First-principles data

[r2SCAN on r2SCAN+rVV10 geometries] (-111)-oriented monoclinic HfO2 after surface hydroxylation (2.3 × 10¹⁴ terminal and 2.3 × 10¹⁴ bridging OH groups/cm²), surface O atom (bonded to H and Hf, and to Al of the adsorbate; 0.1 Å above the adsorbate-free surface's top heavy atom) beside the adsorbed product of the step O-AlMeCl* + H2O → O-AlCl(OH)* + CH4 (earlier: AlMe2Cl monomer binds at O-H and loses Me as CH4), surface coverage 0.76 nm⁻² (remark: the product may have lower forms): Bader charge of O (ground state) = -1.42 e, Bader charge of O (with the core hole, counting its charge) = -0.86 e
[r2SCAN on r2SCAN+rVV10 geometries] α-cristobalite SiO2(101) with 4.9 single silanols per nm², surface O atom (bonded to Si, and to Al of the adsorbate; 0.4 Å below the adsorbate-free surface's top heavy atom) beside the adsorbed product of the step O-AlH2(NMe3)* + O3 → O-AlH(NMe3)(OOOH)* (earlier: AlH3(NMe3) binds at O-H and loses H as H2), coverage 0.61 per nm² (remark: the product may have lower forms): Bader charge of O (ground state) = -1.62 e, Bader charge of O (with the core hole, counting its charge) = -0.89 e